HSE06@PBE predicts that Ga4Al4As7Sb [Pm] has a computed band-gap energy of 1.2 eV.